AlInSrGe2 (P3m1), (11-20) slab, 4.4 Å film
functional: PBEsol
surface energy per unit area: 0.73 J/m²

MnFeCo20Ni2 (Amm2)
functional: r2SCAN
remark: doubtful: it includes the strain energy of another functional's geometry
ΔH_mix relative to FeCo10Ni (Pmm2) and MnCo10Ni (Pmm2): -2.316 meV per atom